Calculated properties

Si dangling bond (backed by two O and one Si) with added SH near the interface of SiO2 on Si0.75Ge0.25(110) strained to Si, 1.4 angstroms inside the SiO2 (amorphous) from interface 1
functional: HISS
remark: one site in one model; shallow levels aren't counted; a lower structure may be missing; its depth differs with its charge
stable charge across the gap of Si0.75Ge0.25: 0.00 e

h-BN in P63/mmc, C on N's site next to a vacancy of B, at the measured lattice, charge -1, spin 1/2, about C1 symmetry, nucleus: C with 2 B at 1.56 to 1.69 Å and 1 N at 1.59 Å, part of the defect and with the most spin
functional: HSE06 hybrid DFT
remark: a lower, rearranged state exists
isotropic ¹³C hyperfine coupling a: 74.3 MHz
axial ¹³C hyperfine coupling b (A∥ = a + 2b): 57.8 MHz
net spin on the atom (in its Voronoi cell): 0.617 electrons
net s spin on the atom (in its PAW sphere): 0.022 electrons
net p spin on the atom (in its PAW sphere): 0.313 electrons

amorphous phase of InGaZnO4, reaction Ga-O + H2O → Ga-OH + H-O of one molecule with one Ga-O bond, at one 1.84 Å bond picked for a low transition state and for a low product, with the attacked Ga bonded to 4 O, and the leaving O to 2 Ga and 1 Zn at angles of 111° and 123° to the bond
functional: r2SCAN on r2SCAN+rVV10 geometries
remark: the same calculation in r2SCAN+rVV10 missed its lab check on reaction energies; a learned potential made the glass; other bonds change too; the search is unsure in glasses with a metal; the molecule splits at another bond first; the attacked bond doesn't fully break
reaction energy (from the free gas and the empty glass, negative if favourable): -0.58 eV

the aqueous cleavage of the Si-Ge bond of SiH2(GeH3)-GeH3 (a cluster model of SiGe) by F⁻, 2 further explicit waters, etchant at 1 mol/L, associative path
functional: r2SCAN-D4/SMD//B3LYP-D4
remark: this method missed its lab check; ωB97M-V's barriers for Ge and SiGe are far above those from measured etch rates
Gibbs energy barrier at 25 °C (largest rise from the reactants or any minimum reached first): 60.3 kJ/mol
log10 of the Eyring rate per bond in s⁻¹ (25 °C, 1 mol/L of etchant): 2.2

hexagonal La2O3(0001), initially bare, with 0.8 O per nm² each replaced by 2 F, cell area 1.20 nm²
functional: rev-vdW-DF2//r2SCAN+rVV10
shift of the vacuum level from the unmodified surface (against the potential deep in the slab): 0.03 eV

the aqueous cleavage of the Si-Br bond of Si(SiH3)3-Br (a cluster model of silicon after a halogen's etch) by OH⁻, 4 further explicit waters, etchant at 1 mol/L, direct path with no adduct
functional: ωB97M-V/SMD//B3LYP-D4
remark: this method missed its lab check
Gibbs energy of the reactant complex relative to the separated reactants (25 °C): 27.6 kJ/mol
Gibbs energy of the product complex relative to the separated reactants (25 °C): -88.3 kJ/mol

antipolar orthorhombic (Pbca) ZrO2 with Ga on 6.25% of the cation sites and compensating vacancies on 1.56% of the O sites, clamped to the polar phase's (001) plane at +2% biaxial strain, in its own lowest orientation, one quasi-random Zr30Ga2O63 cell
functional: r2SCAN meta-GGA
remark: not checked against measurements
shortest edge of the pseudocubic cell: 4.954 Å
middle edge of the pseudocubic cell: 5.163 Å
longest edge of the pseudocubic cell: 5.386 Å

gaseous Ni(PH3), name: (phosphine)nickel
functional: binary-encounter-Bethe (BEB) theory on G0W0 levels//ωB97X-D3(BJ)
remark: not checked against measurements
total electron-impact ionization cross section at 50 eV: 11.0 Å²
total electron-impact ionization cross section at 70 eV: 11.5 Å²
total electron-impact ionization cross section at 100 eV: 11.5 Å²
total electron-impact ionization cross section at 200 eV: 9.89 Å²
total electron-impact ionization cross section at 500 eV: 6.50 Å²
total electron-impact ionization cross section at 1000 eV: 4.17 Å²

AlH2Cl(a) → AlHCl(a) + H(a) on the Al-terminated (100) face of NiAl
functional: rev-vdW-DF2
Al-H distance in the transition state (breaking bond): 2.83 Å
magnitude of the transition state's imaginary frequency (rigid slab): 451 cm-1
net Bader charge on the adsorbate in the transition state: -1.24 e
zero-point correction to the forward barrier: -0.06 eV

Ta2C in P-3m1, No. 164, Cd-on-Ta substitution, rich limits from the elemental reference phases or the onset of spontaneous vacancy formation, neglecting secondary compound phases
functional: optB86b-vdW on r2SCAN geometries
remark: not checked against measurements
solution energy (Ta-rich, Cd from bulk Cd): 3.69 eV
solution energy (C-rich, Cd from bulk Cd): 2.69 eV

silicon (100) (clean p(2×2) asymmetric-dimer starting surface, HBr uptake 6.8 nm⁻²), recoil ejection of SiHBr2 from the surface, center-of-mass impulse on SiHBr2 along the outward normal, with its Si atom 1.29 Å below the highest atom and 1 Si-Si bond to the substrate, cell area 1.18 nm², T = 0 K
functional: r2SCAN meta-GGA
remark: Bader's method divides the host's own bonds unreliably
Bader charge of the kicked Si (before the kick): 1.83 e
mean Bader charge of the Si bonded to it (before the kick): 0.56 e

freestanding (110)-oriented tetragonal ZrO2 (P42/nmc) thin film with a thickness of 6 cation layers, indexed in a 3.6 × 3.6 × 5.2 Å basis, double-sided HF adsorption, 1 per side per 26 Å² cell
functional: r2SCAN+rVV10
remark: not checked against measurements; the bare film is only metastable; it may have no barrier to the lower form; only metastable
energy change from the bare film (per HF taken up, negative if favorable): -2.436 eV